Simulation summary

## orthorhombic Be₂TeSe [Pna2₁, No. 33], Sb(Te)
the study of a defect in HSE06 (in r2SCAN+rVV10's lattice, along one configuration coordinate) results
HSE06-calculated defect emission bandwidth (FWHM) at room temperature: 0.36 eV
electron–phonon coupling strength S_HR of the defect from HSE06: 6.7